First-principles data

compound; symmetry; case; method; remark; result
α-cristobalite SiO2(101) with a single-silanol density of 4.9 nm⁻²; -; band of the torsion of OH bonded to Si (one mode per cell) at the reacting site before the step Zn-O-H* + Hf(NMe2)4 → Zn-O-Hf(NMe2)3* + HNMe2 (earlier: ZnMe2 binds at O-H and loses Me as CH4, then H2O replaces the grafted group's Me with OH, releasing CH4), supercell cross-section 1.6 nm²; r2SCAN+rVV10; -; portion of the band attributable to the stated motion 80 %
Si(100)-(2×1), with one H on each dimer atom; -; etch step (*Si)2(*SiH)Si• + CH3F(g) → (*Si)2(*SiH)SiF + CH3(g) (the dangling bond taking F from CH3F), 1.18 nm² cell; HSE06-D3(BJ)//r2SCAN+rVV10 with a ωB97M-V cluster correction; not checked against measurements; "pre-reaction adsorption energy (negative = favorable) -0.20 eV; energy of reaction for infinitely separated reactants and products -0.95 eV; ΔE (separated reactants → adsorbed products) -1.09 eV; desorption energy of the gas-phase product 0.14 eV"
zinc-blende BP; F-43m; vanadium dopant on a B site, under the most favourable growth conditions for the dopant, Δμ_V = -1.72 eV and Δμ_B = -0.84 eV relative to the elemental phases; r2SCAN with HSE06 band edges; not checked against measurements; "E_f(q = +1, EF = E_VBM) 4.15 eV; E_f(q = 0, EF = E_VBM) 4.23 eV; E_f(q = -1, EF = E_VBM) 6.73 eV; E_f(q = -2, EF = E_VBM) 9.09 eV; defect formation energy at mid-gap 4.23 eV"
amorphous In-Ga-Zn oxide (In:Ga:Zn = 4:1:1); -; "Ga atom (bonded to 5 O; 3.37 Å from the defect) at interstitial H (charge -1; as H on metal; nearest metals Zn at 1.8 Å, In at 1.8 Å, Zn at 3.2 Å, Ga at 3.4 Å and Ga at 3.7 Å)"; r2SCAN meta-GGA; "not checked against measurements; a learned potential made the glass; usually not the lowest form at this charge; includes a lasting rearrangement of the glass; without the cell's charged background, about 0.2 eV higher per unit of positive charge; with the core hole its sign may differ"; "initial-state Ga 1s core-level binding energy shift relative to the Ga average in the defect-free film -0.16 eV; initial-state contribution to the Ga 1s binding energy shift, referenced to the same atom with no defect present 0.12 eV"
MoS2 (2H polytype, P63/mmc) containing 7.7×10²⁰ Sb atoms per cm³ on 2.08% of its S lattice sites; -; layered bulk, neutral dopants in a periodic supercell, undoped r2SCAN+rVV10 lattice parameters, without SOC; r2SCAN on r2SCAN+rVV10 geometries; not checked against measurements; "Fermi velocity relative to that of the undoped band, corrected for supercell zone folding 0.86; spectral weight retained by the unfolded band at EF 78 %; Sb contribution to the band at the Fermi level 6.8 %; pre-doping band weight on the replaced atom at EF 0.7 %"
clean (110) face of GaSb; -; "reaction PH2C(CH3)3(g) → PHC(CH3)3* + H* (dissociative adsorption; PHC(CH3)3 goes to the Ga atom and H to the Sb atom) at two bonded surface atoms (bare Ga and bare Sb), periodic surface cell, 1.58 nm²"; r2SCAN+rVV10; not checked against measurements; "adsorption energy prior to reaction, negative for binding -1.19 eV; reaction energy relative to the separated reactants -0.28 eV"
a regular Si-O bond near the interface of SiO2 on Ge(001); -; 1.8 Å into the amorphous SiO2 from interface 1, total charge 0, reaction: Si-O + H2 → Si-H + H-O; r2SCAN+rVV10 + transition-state theory with a kT/h prefactor; "one path at one site in one model; may include a change elsewhere in the stack; not checked against measurements"; "base-10 logarithm of the zero-point-corrected forward rate in s⁻¹ at 125 °C -18.7; base-10 logarithm of the zero-point-corrected forward rate in s⁻¹ at 400 °C -5.5; zero-point-corrected log10 of the reverse reaction rate in s⁻¹ at 125 °C -0.5; zero-point-corrected log10 of the reverse reaction rate in s⁻¹ at 400 °C 5.2"
reaction TiF* + H* → Ti* + HF* on Si/Ti-terminated Ti5Si3(0001); -; -; r2SCAN+rVV10//rev-vdW-DF2; "the same calculation in rev-vdW-DF2 missed its lab check; run without spin, with rev-vdW-DF2's change with spin added; the program warned about an electronic state"; E_act vs. separately adsorbed reactants 3.36 eV
amorphous InGaO_x (In/Ga = 1/5); -; "Ga atom (bonded to 4 O; 3.57 Å from the defect) at an O vacancy (charge +2; the missing O was bonded to 3 Ga; nearest metals Ga at 1.6 Å, Ga at 2.4 Å, Ga at 3.1 Å, In at 3.3 Å and Ga at 3.6 Å)"; HSE06 on r2SCAN geometries; "such values missed their lab check; a learned potential made the glass; includes a lasting rearrangement of the glass"; ⁷¹Ga quadrupolar coupling constant C_Q -28.3 MHz
rock salt Zn0.67Mg0.33O with Si on 2.08% of the cation sites and compensating vacancies on 2.08% of the cation sites; -; stress-free, one quasi-random Zn30Mg16SiO48 cell; DFT-LDA; not checked against measurements; lattice constant a 4.188 Å
Mo3Al; Pm-3n; Co migration by the vacancy mechanism, on Mo's site, paired with a vacancy of Mo; optB86b-vdW on r2SCAN geometries; not checked against measurements; solute–vacancy binding energy (positive = attractive) 0.42 eV
surface step MoCl4* + Si* ⟶ MoCl3* + SiCl* on Mo5Si3(110) terminated by Si; -; -; rev-vdW-DF2; "the barrier may be far too high, as the path may not begin at the reactant's lowest pose; the path may not begin at the reactant's pose"; "Mo–Cl distance in the transition state, breaking bond 2.60 Å; transition-state Cl–Si distance for the bond being formed 2.46 Å; imaginary frequency of the transition state (magnitude, rigid slab) 38 cm-1; transition-state net Bader charge of the adsorbate -0.88 e; ZPE difference between transition state and initial state -0.02 eV"